DFT results

| formula | symmetry | method | result |
|---|---|---|---|
| Zn7Ni5Y | Imm2, #44 | DFT-r2SCAN | mean Bader charge (Y) 1.71 e; mean Bader charge (Ni) -0.40 e; mean Bader charge (Zn) 0.04 e |
| EuTeO4 | P2, #3 | DFT-r2SCAN | mean Bader charge (Eu) 2.04 e; mean Bader charge (Te) 3.02 e; mean Bader charge (O) -1.26 e |
| RuLa2NaO6 | P21/c, #14 | DFT-r2SCAN | mean Bader charge (Na) 0.86 e; mean Bader charge (La) 2.17 e; mean Bader charge (Ru) 2.09 e; mean Bader charge (O) -1.21 e |
| IrSrTeO6 | P-31c, #163 | DFT-r2SCAN | mean Bader charge (Sr) 1.72 e; mean Bader charge (Ir) 1.82 e; mean Bader charge (Te) 3.29 e; mean Bader charge (O) -1.14 e |
| Pd6Y5Ca | Immm, #71 | DFT-r2SCAN | mean Bader charge (Ca) 1.33 e; mean Bader charge (Y) 1.65 e; mean Bader charge (Pd) -1.60 e |
| AuPd3Mg | C2/c, #15 | DFT-r2SCAN | mean Bader charge (Mg) 1.62 e; mean Bader charge (Pd) -0.37 e; mean Bader charge (Au) -0.52 e |
| C7H7IN2O3 | P-1, #2 | r2SCAN+rVV10 | mean Bader charge (C) 0.26 e; mean Bader charge (H) 0.19 e; mean Bader charge (O) -0.75 e; mean Bader charge (N) -0.51 e; mean Bader charge (I) 0.15 e |
| KReCl6 | F-43m | r2SCAN+rVV10 | mean Bader charge (K) 0.89 e; mean Bader charge (Re) 1.99 e; mean Bader charge (Cl) -0.48 e |